DFT-HSE06 gives Pd3NiSi2 (space group P-4m2) a lowest zone-center optical phonon frequency (negative if imaginary) of 102.7 1/cm.
PBEsol+DMFT predicts that tetragonal Al5TaTi2 (space group No. 139) has a largest persistent d-electron local moment in the paramagnet of 0.241 μB, a maximum instantaneous local moment of a d shell of 1.655 μB and a mass enhancement m*/m of 1.153.